{"compound": "In2GaBAlSb5", "space_group": "C2", "method": "DFT-r2SCAN", "remark": "doubtful: the gap is so narrow that the bands may be inverted", "hole effective mass (harmonic mean over directions) [m_0]": 0.066}
{"compound": "YLuSiGeO7", "space_group": "P1", "method": "DFT-PBEsol", "hole effective mass (harmonic mean over directions) [m_0]": 2.732, "formation energy referenced to the C2 phases of YLuGe2O7 and YLuSi2O7 [meV atom⁻¹]": 6.056}
{"compound": "LaScY2O6", "space_group": "Cm", "method": "DFT-PBEsol", "remark": "doubtful", "hole effective mass (harmonic mean over directions) [m_0]": 1.078}
{"compound": "K3B2TaNb2O12", "space_group": "Amm2", "method": "DFT-PBE", "remark": "doubtful", "hole effective mass (harmonic mean over directions) [m_0]": 3.032}